{"formula": "Hg₂Mn₃O₈", "sg": "C2/m, monoclinic", "xc": "r2SCAN+U", "theoretical bandgap energy [eV]": 1.6}
{"formula": "double perovskite Ba₂InSbO₆", "case": "start: r²SCAN", "xc": "GW (G₀W₀@r2SCAN)", "theoretical bandgap energy [eV]": 3.1}